{"formula": "cubic ZrRh3 (110) deposited on B20 PdGa (110)", "xc": "r2SCAN+rVV10", "interfacial work of separation [J/m²]": 4.19, "minimum atom–atom distance between film and substrate [Å]": 2.42, "work function of ZrRh3 minus that of PdGa [eV]": 0.0808}
{"formula": "rhombohedral ordered GeTe0.875Se0.125", "sg": "R3m", "xc": "HSE", "HSE06 Fermi surface complexity factor for electrons": 1.2, "HSE06 conduction-band effective mass in the light-mass direction [m₀]": 0.12, "HSE06 electron effective mass along the heaviest direction [m₀]": 0.45, "smallest HSE06-calculated vertical energy difference between the electron band and the next band near the CB edge [eV]": 0.12, "assured Nv*K* for electrons (HSE06)": 1.2, "assured m*_DOS,e (HSE06) [m₀]": 0.26}
{"formula": "GaP (001) covered by Hf", "xc": "r2SCAN with HSE06 band edges", "remark": "this method failed a lab check: a barrier's change between two contacts on one III–V crystal; this method failed a lab check: a barrier's change between two nitrides or other such compounds on Si or Ge", "electron barrier height [eV]": 1.17, "hole barrier height [eV]": 1.06}
{"formula": "P63/mmc Mg(0001) on Imm2 SrSi6N8(010)", "xc": "r2SCAN+rVV10", "remark": "this method failed a lab check: work of separation", "interfacial work of separation [J/m²]": 1.71}
{"formula": "trigonal CaMg5Bi4", "sg": "P-3m1", "xc": "r²SCAN", "E_f [eV per atom]": -0.51}
{"formula": "Ti6ZnIn", "sg": "Pm-3", "xc": "r²SCAN", "atomic volume [A^3/atom]": 17.1}
{"formula": "SiC (100) [F-43m]/cubic SrSe (100) heterostructure", "xc": "r2SCAN+rVV10 with HSE06 band edges", "valence-band offset (SiC minus SrSe) [eV]": 0.931, "conduction-band offset (SiC minus SrSe) [eV]": 0.215}
{"formula": "orthorhombic VB (010) deposited on cubic TiN (100)", "xc": "r2SCAN+rVV10", "interfacial work of separation [J/m²]": 6.02, "minimum atom–atom distance between film and substrate [Å]": 1.96, "work function of VB minus that of TiN [eV]": 1.17}
{"formula": "cubic HfN (100) deposited on monoclinic ZrSe3 (001)", "xc": "r2SCAN+rVV10 with HSE06 band edges", "remark": "this method failed a lab check: a barrier's change between two metals on one substrate", "electron barrier height [eV]": 0.120, "hole barrier height [eV]": 0.826}
{"formula": "interface between Rh (001) and ZrO2 (101) (tetragonal zirconia type)", "xc": "r2SCAN+rVV10", "interfacial distance [Å]": 1.62}
{"formula": "Imm2 SrSi6N8(010) on R-3c InBO3(10-14)", "xc": "r2SCAN+rVV10", "interfacial work of separation [J/m²]": 2.42, "minimum atom–atom distance between film and substrate [Å]": 1.72, "dipole-induced potential shift at the interface [eV]": 0.104}
{"formula": "hexagonal MoSe2 (0001)/trigonal MgAl2C2 (0001) heterostructure", "xc": "r2SCAN+rVV10 with HSE06 band edges", "valence-band offset (MoSe2 minus MgAl2C2) [eV]": -0.753, "conduction-band offset (MoSe2 minus MgAl2C2) [eV]": -1.88}